DFT results

Y2MgS4 (Cmc2_1)
functional: HSE06 hybrid DFT
ε∞: 5.71
refraction index: 2.39
Δn: 0.065
sub-bandgap reflectance: 0.168
electronic polarizability: 22.1 Å³ per formula unit

Bi2MgTiO6 (R3)
functional: r2SCAN meta-GGA
ε∞: 5.77
ε0 − ε∞: 34.9
refraction index: 2.40
Δn: 0.108
sub-bandgap reflectance: 0.170
electronic polarizability: 18.5 Å³ per formula unit

Ag2Al2Te3S (C2)
functional: r²SCAN and r²SCAN+rVV10
ε∞: 7.10
ε0 − ε∞: 2.14
refraction index: 2.66
Δn: 0.065
sub-bandgap reflectance: 0.206
electronic polarizability: 35.4 Å³ per formula unit

Er2O2S (P-3m1)
functional: r2SCAN meta-GGA
ε∞: 4.74
ε0 − ε∞: 8.12
refraction index: 2.18
Δn: 0.012
sub-bandgap reflectance: 0.137
electronic polarizability: 10.5 Å³ per formula unit

La2OS2 (Pnma)
functional: r2SCAN meta-GGA
ε∞: 5.56
ε0 − ε∞: 13.8
refraction index: 2.36
Δn: 0.109
sub-bandgap reflectance: 0.164
electronic polarizability: 16.8 Å³ per formula unit

Ruddlesden-Popper SrSm2Al2O7
functional: r2SCAN meta-GGA
ε∞: 3.93
ε0 − ε∞: 15.2
refraction index: 1.98
Δn: 0.007
sub-bandgap reflectance: 0.109
electronic polarizability: 16.2 Å³ per formula unit

MgMo2O5 (Cmcm)
functional: r²SCAN+U and HSE06
ε∞: 4.76
ε0 − ε∞: 7.73
refraction index: 2.18
Δn: 0.270
sub-bandgap reflectance: 0.138
electronic polarizability: 13.4 Å³ per formula unit

2H-BaNiO3 (P63/mmc)
functional: HSE06 hybrid DFT
ε∞: 5.26
refraction index: 2.29
Δn: 0.725
sub-bandgap reflectance: 0.154
electronic polarizability: 9.25 Å³ per formula unit

CoCrO4 (Cmcm)
functional: r²SCAN+U and HSE06
ε∞: 4.60
ε0 − ε∞: 3.79
refraction index: 2.15
Δn: 0.206
sub-bandgap reflectance: 0.133
electronic polarizability: 9.29 Å³ per formula unit

Ba3Mn2O8 (barium manganate(V)) (R-3m)
functional: HSE06 hybrid DFT
ε∞: 3.77
refraction index: 1.94
Δn: 0.009
sub-bandgap reflectance: 0.102
electronic polarizability: 23.2 Å³ per formula unit

BaGeF6 (barium hexafluorogermanate) (R-3m)
functional: r2SCAN meta-GGA
remark: has imaginary modes
ε∞: 2.25
refraction index: 1.50
Δn: 0.026
sub-bandgap reflectance: 0.040
electronic polarizability: 7.76 Å³ per formula unit
highest longitudinal-optic (LO) polar mode frequency: 653 1/cm

InZr2(PO4)3 (R-3c)
functional: HSE06 hybrid DFT
ε∞: 3.05
refraction index: 1.75
Δn: 0.053
sub-bandgap reflectance: 0.074
electronic polarizability: 26.0 Å³ per formula unit

1T-platinum disulfide
functional: HSE06 hybrid DFT
ε∞: 12.9
refraction index: 3.59
Δn: 1.139
sub-bandgap reflectance: 0.319
electronic polarizability: 10.7 Å³ per formula unit

TlSr2YCu2O7 (P4/mmm)
functional: r²SCAN and PBEsol+U
remark: has imaginary modes
ε∞: 6.82
refraction index: 2.61
Δn: 0.300
sub-bandgap reflectance: 0.199
electronic polarizability: 27.2 Å³ per formula unit
highest longitudinal-optic (LO) polar mode frequency: 686 1/cm

Gd3Lu5O12 (P1)
functional: r²SCAN and HSE06
ε∞: 3.68
ε0 − ε∞: 9.46
refraction index: 1.92
Δn: 0.001
sub-bandgap reflectance: 0.099
electronic polarizability: 32.8 Å³ per formula unit

rock-salt strontium oxide
functional: HSE06 hybrid DFT
ε∞: 3.36
refraction index: 1.83
Δn: 0.000
sub-bandgap reflectance: 0.087
electronic polarizability: 3.61 Å³ per formula unit
expt.: electronic permittivity = 3.2 (rock-salt), refractive index = 1.802 (extrapolated to infinite wavelength)